According to LDA, Hf₂Ge (hafnium germanide) [I4/mcm] (biaxial ε∥ = +1.6%, (110) plane) has an average volume per atom of 18.7 A^3/atom.
At the PBEsol+D3(BJ) level, Li₃PSSe₃ [Cm] shows a calculated E_gap of 1.99 eV.
In experiments on Mg2SiO4 (forsterite, Pnma), the band gap is 8.7 eV (300 K, normal-incidence specular reflectance). At the GGA-PBEsol level, wadsleyite (Mg2SiO4) [Imma] shows a calculated minimum direct band gap of 4.603 eV.
At the GGA-PBEsol level, low-temperature monoclinic barium bismuthate [P2₁/c] (+2.4% [010]/[100] shear strain) shows a ⟨dNN⟩ of 2.258 angstrom, a shortest center-to-vertex distance in the O coordination polyhedron of 2.126 angstrom and a maximum first-shell bond length around oxygen of 2.309 angstrom.
At the MACE-MPA-0+D3(BJ) (machine-learned potential) level, Sr2TeI2 [R-3m] shows an average volume per atom of 40.7 A^3/atom.
According to revTPSS, Y₆ScInN₈ (yttrium scandium indium nitride) [P2/m] has an onset energy of strong light absorption (abs. coeff. 10/μm) of 1.403 eV, a reflectance (589 nm) of 28.98 %, a 589 nm refractive index of 3.058, an Im(ñ) at 589 nm of 0.870, a 193 nm refractive index of 2.392 and an Im(ñ) at 193 nm of 1.501.
At the GGA-PBEsol level, CdHgSe2 [P4/mmm] (at 1.5 GPa) shows a calculated E_gap of 0.00 eV.
At the SevenNet-0 (machine-learned potential) level, UAgGa intermetallic [P6₃/mmc] shows an elastic stiffness constant C44 of 26.72 GPa, a Voigt-Reuss-Hill Poisson ratio ν_VRH of 0.320, a polycrystalline P-wave velocity of 2.983 km/s, a transverse wave speed cT in a polycrystalline solid of 1.534 km/s and an elastic-constant Debye temperature TD of 188.9 K.
At the GFN1-xTB (tight binding) level, InGa₃Al₄P₈ (indium gallium aluminum phosphide) [R3m] shows an average volume per atom of 22.3 A^3/atom.
At the HSE06+D3 level, CH4N2O [Pnma] shows a ρ_calc of 1.524 g/cm3, a ⟨dNN⟩ of 1.074 angstrom, a lattice constant a of 7.560 angstrom, a b of 7.117 angstrom, a c of 4.865 angstrom and an O-site bond distance averaged over the first neighbor shell of 1.259 angstrom.
At the r2SCANh+SOC level, HgTl₄P₄Te [R3m] shows a calculated minimum direct band gap of 0.147 eV.
According to HSE, InGa3Al2As2Sb4 [P1] has a lattice constant a of 7.417 angstrom, a b of 7.421 angstrom, a c of 7.428 angstrom, a ρ_calc of 5.039 g/cm3, a ⟨dNN⟩ of 2.546 angstrom and a shortest center-to-vertex distance in the Ga coordination polyhedron of 2.457 angstrom.
At the GGA-PBEsol level, Y3PdZn2 [P4/mmm] shows a density of electronic states g(E) within roughly 0.2 eV on either side of the Fermi level of 0.689 states/eV per atom.
At the PET-OMat-S (machine-learned potential) level, SrMg₂Ag₄ intermetallic [I4/mmm] (+1% strain applied along the [110] axis) shows an average volume per atom of 22.0 A^3/atom.
According to HISS, Ag3P [Pm-3m] has a compression modulus of 46 GPa.
At the HSE level, BaHSeI [P6₃mc] (fixed BaHSI cell) shows a calculated minimum direct band gap of 4.394 eV.